{"compound": "Sn_2 adsorbed on pristine β-Mo₂N(001)", "system": "lowest form found, unreacted with the surface", "method": "r2SCAN+rVV10", "remark": "this method missed its lab check; the slab's magnetism may be an artefact", "island binding energy per atom with respect to well-separated adatoms (> 0 if bound) [eV]": -0.32, "E_detach (one atom to an isolated adatom) [eV]": -0.63, "per-atom atomization energy of the supported cluster, to free atoms and the bare surface [eV]": 4.19}
{"compound": "monoclinic zirconium(IV) oxide", "system": "platinum dopant on a zirconium site", "method": "DD-RSH-CAM", "remark": "a charge may not be stable; the carriers may be the host's own", "highest stable charge state [e]": 2}
{"compound": "the gas-phase reaction AlMe2(OiPr) → AlMe2 + OiPr", "method": "a collision-limit estimate on ωB97M(2)//PBE0-D3(BJ)", "remark": "not checked against measurements", "upper bound on log10(k∞/s⁻¹) at 200 °C": -36.0, "upper bound on log10(k∞/s⁻¹) at 300 °C": -26.3, "upper bound on log10(k∞/s⁻¹) at 400 °C": -19.5}
{"compound": "reaction W((CH3)3CN)2(N(CH3)2)2* → W((CH3)3CN)2(CH3NCH2)(N(CH3)2)* + H* on W(110)", "method": "harmonic transition-state theory on RPBE//rev-vdW-DF2", "log10 of the rate constant of the forward reaction in s⁻¹ at 200 °C": 4.7, "log10 of the rate constant of the forward reaction in s⁻¹ at 300 °C": 6.1, "log10 of the rate constant of the forward reaction in s⁻¹ at 400 °C": 7.1, "log₁₀(k_−1/s⁻¹), reverse step, per site with θ = 1 for each reacting adsorbate, T = 300 °C": -4.4, "reactive sticking coefficient at 300 °C (log10)": -11.9}
{"compound": "SiO₂/Si(001)", "system": "Si dangling bond (backed by two Si and one O) with added F (charge 0; 0.7 Å into the Si from the interface; nearest its centre are F at 0.8 Å, Si at 0.8 Å and O at 2.0 Å) in a stack", "method": "PBEsol on HSE06 geometries", "remark": "atoms' shifts narrowly missed their lab check; one small model of the interface", "initial-state O 1s binding energy shift due to the defect, for a single atom 3.8 Å from the defect centre [eV]": 0.00, "average initial-state Si 2p BE shift due to the defect for 2 atoms 3.9 Å from its center [eV]": 0.02, "average initial-state Si 2p BE shift due to the defect for 2 atoms 4.0 Å from its center [eV]": 0.01, "initial-state O 1s binding energy shift due to the defect, for a single atom 4.1 Å from the defect centre [eV]": -0.08, "initial-state Si 2p binding energy shift due to the defect, for a single atom 4.1 Å from the defect centre [eV]": -0.02, "initial-state O 1s binding energy shift due to the defect, for a single atom 4.2 Å from the defect centre [eV]": -0.05}
{"compound": "gas-phase electron-impact dissociative ionization RuH₃ + e⁻ → H⁺ + RuH₂ + 2e⁻", "method": "r2SCAN-D4//ωB97X-D3(BJ)", "remark": "not checked against measurements", "thermochemical threshold E_th(0 K) [eV]": 16.23}
{"compound": "gas-phase dissociation SbHMe → SbMe + H", "method": "r2SCAN-D4//ωB97X-D3(BJ)", "remark": "not checked against measurements", "bond dissociation energy (BDE) at 0 K [eV]": 2.59}
{"compound": "CH₂ surface species on a RuAl(100) slab with aluminum termination", "method": "rev-vdW-DF2", "net charge of the adsorbed species by Bader analysis [e]": -1.41, "adsorption-induced work function shift Δφ for a surface area of 1.07 nm² per adsorbate [eV]": 0.41, "largest harmonic frequency of the adsorbed species [cm^-1]": 2957}
{"compound": "clean beta-phase Ga₂O₃(010) substrate after NF₃ adsorption", "system": "coverage 0.73 per nm², intact", "method": "r2SCAN+rVV10", "remark": "the surface is metastable, as it has a lower form; at best metastable, as a reacted form is lower in r2SCAN+rVV10", "slab deformation energy [eV]": 0.03, "adsorbate contribution to the deformation energy [eV]": 0.03, "interaction energy of the strained adsorbate and surface in the distortion/interaction analysis [eV]": -0.59, "dispersion component of the adsorption energy from the nonlocal correlation functional [eV]": -0.20, "zero-point vibrational energy difference upon adsorption [eV]": 0.04, "highest adsorbate harmonic frequency [cm^-1]": 1084}
{"compound": "ZrCp(NMe2)3 adsorbed on Si(100)-(2×1), with one Cl on each dimer atom", "system": "coverage 0.85 per nm², intact", "method": "r2SCAN+rVV10", "remark": "the gap nearly closes, so it's sensitive to the cell and method", "net charge of the adsorbed species by Bader partitioning [e]": 0.06, "vacuum energy level shift on adsorption [eV]": -0.16}
{"compound": "the gas-phase dissociative ionization e⁻ + Al(tBu)3 → Al(tBu)2 + tBu⁺ + 2 e⁻", "method": "ωB97M-V//ωB97X-D3(BJ)", "remark": "not checked against measurements", "thermochemical threshold E_th(0 K) [eV]": 9.53}
{"compound": "a-In–Ga–Zn–O with cation ratio In:Ga:Zn = 1:1:2", "system": "O atom (bonded to 1 In and 3 Zn; 3.71 Å from the defect) at an O vacancy (charge +2; the missing O was bonded to 1 In and 3 Zn; nearest metals In at 2.1 Å, Zn at 2.3 Å, Zn at 2.5 Å, Zn at 2.8 Å and Ga at 3.4 Å)", "method": "HSE06 on r2SCAN geometries", "remark": "such values missed their lab check; a learned potential made the glass", "C_Q(¹⁷O) [MHz]": -2.08}
{"compound": "L12 Cu3Au", "space_group": "Pm-3m", "method": "PBEsol + Boltzmann transport", "remark": "the same calculation in r2SCAN missed its lab check", "phonon-limited electrical resistivity at 295 K [micro-ohm cm]": 3.12, "phonon-limited electrical resistivity at 373 K [micro-ohm cm]": 3.99, "phonon-limited electrical resistivity at 673 K [micro-ohm cm]": 7.18}
{"compound": "hydroxylated hexagonal La₂O₃(0001) (10.0 OH/nm²)", "system": "Cl atom (in Cl3Hf; bonded to Hf) of the adsorbed product of the step O-H* + HfCl4 → O-HfCl3* + HCl, coverage 0.83 per nm²", "method": "r2SCAN ΔSCF on r2SCAN+rVV10 geometries", "remark": "its lab check passed, but had no case like this; one of several forms of this termination; the surface is metastable, as it has a lower form; the product may have lower forms; a little less sure, as it converged slowly", "Cl 2p3/2 XPS peak position on a binding-energy scale zeroed at the adsorbate-free surface's vacuum level and calibrated with one measured line [eV]": 201.98}
{"compound": "amorphous InGaZnO4 of low density (5.53 g/cm³)", "system": "In atom (bonded to 6 O; 3.57 Å from the defect) at an O vacancy holding two H (charge 0; as two H on metals; the missing O was bonded to 3 In and 1 Ga; nearest metals Ga at 1.9 Å, In at 2.3 Å, In at 2.4 Å, In at 2.8 Å and In at 3.6 Å)", "method": "HSE06 on r2SCAN geometries", "remark": "such values missed their lab check, which had only other elements; a learned potential made the glass; includes a lasting rearrangement of the glass", "¹¹⁵In NQCC (C_Q) [MHz]": 104}
{"compound": "gaseous TiF(NMe2)", "system": "name: (dimethylamido)fluorotitanium", "method": "binary-encounter-Bethe (BEB) theory on Hartree-Fock orbitals with an ωB97M-V threshold", "remark": "not checked against measurements; Hartree-Fock's electronic state may differ from DFT's", "total ionisation cross section σ_ion for 8 eV electrons [Å²]": 0.188, "total ionisation cross section σ_ion for 10 eV electrons [Å²]": 0.532, "total ionisation cross section σ_ion for 12 eV electrons [Å²]": 1.03, "total ionisation cross section σ_ion for 15 eV electrons [Å²]": 1.93, "total ionisation cross section σ_ion for 20 eV electrons [Å²]": 4.22, "total ionisation cross section σ_ion for 30 eV electrons [Å²]": 7.85}